Calculated properties

Calculations on an O atom (bonded to 1 Al at 1.75 Å and 2 Hf at 2.01 to 2.56 Å; 3.1 Å from the defect's centre; 1.3 Å into the amorphous Al2O3 from the interface) at an O vacancy (charge 0; 0.5 Å into the amorphous Al2O3 from the interface) in a stack of bilayer of a-HfO₂ on top of a-Al₂O₃ with PBEsol ΔSCF on HSE06 geometries (remark: atoms' shifts narrowly missed their lab check; one small model of the interface) yield a core-level O 1s binding-energy shift (relative to the same atom without the defect) of -0.22 eV, an initial-state part of the O 1s shift (relative to the same atom without the defect) of -0.16 eV and a final-state (screening) part of the O 1s shift (relative to the same atom without the defect) of -0.06 eV.
With DD-PBE0 + transition-state theory with r2SCAN prefactors, we obtain for interstitial hydrogen in amorphous indium gallium oxide (In:Ga = 1:2) (number of atoms: 180, sample index: 2) (remark: a learned potential made the glass; the activation energy is too high, to judge by measurements) an activation energy of the defect's diffusivity (charge +1, 100 to 400 °C) of 1.30 eV and a log10 of the diffusivity's Arrhenius prefactor in cm²/s (charge +1, 100 to 400 °C) of -1.1.
Calculations on vacancy-compensated La-doped Pca2₁ Hf₀.₅Zr₀.₅O₂, La on 6.25% of cation sites and vacancies on 1.56% of O sites ((001) epitaxial film, +3% biaxial strain, alloy modeled by one Hf₁₅Zr₁₅La₂O₆₃ SQS) with DFT-PBEsol (remark: not checked against measurements) yield a lattice constant a of 5.429 Å, a lattice constant b of 5.212 Å and a lattice constant c of 5.018 Å.
With DFT (LDA), we obtain for layered hexagonal (held flat) Al0.83Sc0.17N with Lu on 2.08% of the cation sites (stress-free, one quasi-random Al39Sc8LuN48 cell) (remark: not checked against measurements) a lattice constant a of 3.357 Å and a lattice constant c of 4.181 Å.